Calculated properties

NbMo3 [P42/mmc] by r2SCAN+SOC → DOS near EF (about ±0.2 eV) 0.681 states/eV per atom